Simulation summary

When the point defect Pb_{In} in MgLaAgIn (F-43m, No. 216) (1 in 8) is calculated with r2SCAN+SOC (remark: doubtful: it includes the strain energy of another functional's geometry), the substitution energy E_sub is -0.03 eV.
When K2AlH5 (P4/mmm) is calculated with DD-RSH-CAM, the theoretical maximum bandgap in the neighbourhood of the Fermi energy is 4.935 eV and the theoretical energy of the lowest unoccupied state relative to the highest occupied state is 4.935 eV.
When the (100) surface of PtZn3 (I4/mmm) (5.7 Å film) is calculated with PBEsol, the work function is 4.48 eV.
We ran PBEsol on the point defect Sc_{Ti} in TiIrSi (Pnma, No. 62) (1 in 8) and found that its substitution energy E_sub is -0.31 eV.
We ran PBEsol+U on AgMnO4(010) surface (P21/c, No. 14) (4.2 Å film) (remark: doubtful: it includes the strain energy of another functional's geometry) and found that its surface energy is 0.28 J/m².
We ran LDA on In4Bi(001) surface (C2/m, No. 12) (11.0 Å film) and found that its work function is 3.99 eV.
We ran SCAN+rVV10 on Rb2TeCl2Br4(101) surface (I4/m, No. 87) (6.1 Å film) and found that its ionisation energy is 6.40 eV.
When Cu2CdSiS2Te2 (Fmm2, No. 42) is calculated with PBEsol, the minimum optical phonon frequency ω_min at the Γ point (imaginary modes negative) is 40.58 cm-1.
We ran HISS on the point defect O_{F} (site 2 of 6) in a sheet of ZnBi2F12 (2.78% O) and found that its conduction band minimum below the vacuum level is 7.18 eV.
We ran HSE06 on LaAg2Zn2(100) surface (I4/mmm, No. 139) (8.5 Å film) and found that its theoretical E_g is 0.00 eV.
When the point defect Co_{Cu} (site 2 of 2) in Cu2NiSnO4 (P2/m, No. 10) (25% Co) is calculated with HSE06, the unit-cell parameter a is 5.371 Å, the cell length b is 3.171 Å, the c is 6.077 Å, the avg. dopant–NN distance (2 neighbors) is 1.843 Å and the relative variation of the volume per atom is 0.523 %.
We ran r2SCAN on the point defect V_{Sc}⁰ (site 3 of 4) in Sc4HfTiO10 (Cm, No. 8) (48-atom cell) and found that its mean outward NN displacement Δr around the defect is 0.148 Å and its largest host-atom relaxation distance is 0.234 Å.
When the (110) surface of PtNiAl2 (Fm-3m) (4.2 Å film) is calculated with HSE06 (remark: doubtful: it includes the strain energy of another functional's geometry), the surface energy is 1.52 J/m².
When the (100) surface of SrRuZnP (P4/nmm) (11.8 Å film) is calculated with HSE06, the mean density of states in a window of roughly ±0.2 eV centred on E_F is 0.311 states/eV per atom.
When K6Pt3GeC17N18 (Cm) is calculated with DSH, the theoretical maximum bandgap in the neighbourhood of the Fermi energy is 6.593 eV and the theoretical energy of the lowest unoccupied state relative to the highest occupied state is 6.593 eV.
When Gd3Ni3AlGa2 (Amm2, No. 38) is calculated with PBEsol, the ΔE_f is -0.63 eV atom⁻¹.
We ran HSE06 on the point defect Br_{Te} in Sc7Te (Cmcm, No. 63) (1 in 4) (remark: doubtful: it includes the strain energy of another functional's geometry) and found that its substitution energy E_sub is 0.87 eV.
We ran r2SCAN on the point defect Ti_{Ni}⁰ in TiNiAl2 (P4/mmm, No. 123) (32-atom cell, from the pure elements) and found that its formation energy E_f is 2.08 eV.
We ran optPBE-vdW on the point defect V_{N}⁰ (next to 2 Ga and 2 In) in In3Ga2AlN6 (P2, No. 3) (24-atom cell, from the pure elements) (remark: doubtful: it includes the strain energy of another functional's geometry) and found that its formation energy E_f is 2.19 eV.
When TaVB2 (Pm, No. 6) is calculated with PBEsol, the mean density of states in a window of roughly ±0.4 eV centred on E_F is 0.282 states/eV per atom and the mixing enthalpy with respect to Cmcm TaB and Cmcm VB is 32.23 meV per atom.
When the point defect P_{S} in MgHgZn2S4 (I-42m, No. 121) (1 in 16) is calculated with PBEsol+U, the theoretical maximum bandgap in the neighbourhood of the Fermi energy is 1.314 eV and the theoretical energy of the lowest unoccupied state relative to the highest occupied state is 0.000 eV.
We ran r2SCAN on the (100) surface of La3Cu2Sn2 (Immm) (6.6 Å film) and found that its surface energy is 1.13 J/m².
We ran HSE06 on FeAu4 (I4/mmm) (remark: doubtful: it includes the strain energy of another functional's geometry) and found that its ΔE_f is -0.04 eV atom⁻¹.
We ran PBEsol on MgHg2Te3 (Cmc21, No. 36) and found that its V/N is 34.1 Å3/atom.